First-principles data

hydroxylated (0001) slab of wurtzite ZnO (bridging OH: 5.6 nm⁻²), surface Zn atom (bonded to 3 O, and to S of the adsorbate; 1.2 Å below the adsorbate-free surface's top heavy atom) beside the adsorbed product of the step OH* + H2S → SH* + H2O, adsorbate coverage of 0.92 per nm² by r2SCAN ΔSCF on r2SCAN+rVV10 geometries (remark: its lab check passed, but had no case like this; the slab has an unscreened polarization field; the slab's own field lowers the top's lines by roughly 0.2 eV against the substrate's; its calibration, in a metal, may not carry over; the product may have lower forms) => core-level Zn 2p3/2 binding energy (from the vacuum level of the adsorbate-free surface, calibrated to one measured line) 1023.92 eV